DFT results

CmCdO2 (P4/mmm) / TM (remark: doubtful) / density of states within about 0.4 eV of the Fermi level 0.531 states/eV per atom / spin polarisation near the Fermi level -50.02 %
GeSi7C7Sn (R3m) / GFN1-xTB (tight binding) / density of states within about 0.4 eV of the Fermi level 0.063 states/eV per atom
ScInMnSe3 (Cmcm), substitutional Tl on the In site, 1 of 6 replaced / PBEsol (remark: not the ground state) / density of states within about 0.4 eV of the Fermi level 0.295 states/eV per atom / spin polarisation near the Fermi level -26.14 % / net spin moment of the cell 28.06 μB / largest spin moment on one atom 3.854 μB
Sr2SnGe2 (P4/mbm), neutral Ge vacancy, 30-atom simulation cell / optB88-vdW / density of states within about 0.4 eV of the Fermi level 0.440 states/eV per atom
MoCuAl10 (P-1), neutral B interstitial, 36-atom cell / SG4 / density of states within about 0.4 eV of the Fermi level 0.449 states/eV per atom
Cu2HgSnS2Te2 (Fmm2) / r2SCAN / density of states within about 0.4 eV of the Fermi level 0.156 states/eV per atom
Hf3Te2 (I4/mmm), substitutional Se on the Te site, 1 of 10 replaced / r2SCAN+D3(BJ) / density of states within about 0.4 eV of the Fermi level 0.494 states/eV per atom
Sr3ScTi2O9 (P-3m1), neutral Sr vacancy (site 1 of 2), 30-atom cell / r2SCAN+SOC / density of states within about 0.4 eV of the Fermi level 0.588 states/eV per atom
Au3InSb2 (Cmcm) / optB88-vdW / density of states within about 0.4 eV of the Fermi level 0.369 states/eV per atom
CuPd6AuSn4 (P-3m1), substitutional Mg on the Au site, 1 of 4 replaced / PBEsol / density of states within about 0.4 eV of the Fermi level 0.339 states/eV per atom
Y2PdCuAl4 (Amm2), Au substituting for Cu, 1 in 4 / PBEsol / density of states within about 0.4 eV of the Fermi level 0.345 states/eV per atom
Ca4MgAg (P4/mmm), substitutional Au on the Ag site, 1 of 4 replaced / PBEsol / density of states within about 0.4 eV of the Fermi level 0.894 states/eV per atom
Co2NiAl (P4/mmm), neutral Co antisite on the Ni site, 32-atom simulation cell / r2SCAN / density of states within about 0.4 eV of the Fermi level 0.674 states/eV per atom / spin polarisation near the Fermi level -57.66 % / net spin moment of the cell 26.53 μB / largest spin moment on one atom 1.708 μB
MgCu9Sn2 (R-3m), substitutional Zn on the Cu site (site 1 of 3), 3.7% Zn doping / PBEsol / density of states within about 0.4 eV of the Fermi level 0.331 states/eV per atom
MgPdNiIn (F-43m) / v2-sregTM / density of states within about 0.4 eV of the Fermi level 0.506 states/eV per atom
Mn3Ge (P63/mmc), substitutional Sb on the Ge site, 1 of 6 replaced / PBEsol / density of states within about 0.4 eV of the Fermi level 1.173 states/eV per atom / spin polarisation near the Fermi level 35.66 % / net spin moment of the cell 27.42 μB / largest spin moment on one atom 1.567 μB